the reaction MoHCp(CO)3* → MoCp(CO)3* + H* on Mo(110) precovered with 1.7 (Cp) per nm² (in-plane cell area 1.75 nm²) was studied in RPBE//rev-vdW-DF2, where its E$_a$,app (from the gas-phase reactant) equals -2.77 eV.
Within rev-vdW-DF2, the reaction Ru(CH2CHCHCH2)(PhEt)* → Ru(CH2CHCHCH2)* + PhEt* on Ru(10-15) precovered with 1.2 PhEt per nm² (1.69 nm² cell, PhEt: ethylbenzene) (remark: this method missed its lab check on clean surfaces' barriers; the barrier may be too high, as the path starts above the reactants' lowest state; the saddle has no imaginary mode on a rigid slab) is found to have an E$_a$,app (from the gas-phase reactant) of -4.01 eV.